Within r2SCAN, an O atom (bonded to 2 In and 2 Ga; 3.42 Å from the defect) at interstitial H (charge -1; as H on metal; nearest metals Zn at 1.6 Å, In at 1.8 Å, Zn at 3.0 Å, Ga at 3.2 Å and In at 3.3 Å) in a-InGaZnO$_{4}$ (cooling rate 270 K/ps) (remark: such values missed their lab check; a learned potential made the glass; usually not the lowest form at this charge; includes a lasting rearrangement of the glass) is found to have a quadrupole coupling C_Q of ¹⁷O of -3.03 MHz and a field-gradient asymmetry η of 0.48.